Simulation summary

Cs3SbS4 (Pnma)
functional: r²SCAN and r²SCAN+rVV10
ε_s: 7

Cu2CdGeSeS3 (Cm), holes
functional: r²SCAN with spin–orbit coupling
remark: The undoped crystal's own electrons and holes change the coefficient by 10 μV/K or more up to 10¹⁸ per cm³ at 600 K and up to 10¹⁹ at 900 K, and the second set's often at heavier doping and lower temperature too. Those values, of which some even have their sign reversed, hang on the gap, and on giving electrons and holes the same relaxation time. r2SCAN usually makes a gap too narrow. HSE06 gives these bands a gap of 1.40 eV
Seebeck coefficient S at T = 900 K and doping concentration 1e+18 cm⁻³: -108 μV/K
Seebeck coefficient S at T = 900 K and doping concentration 1e+19 cm⁻³: 470 μV/K
Seebeck coefficient S at T = 900 K and doping concentration 1e+20 cm⁻³: 367 μV/K
Seebeck coefficient S at T = 900 K and doping concentration 1e+21 cm⁻³: 183 μV/K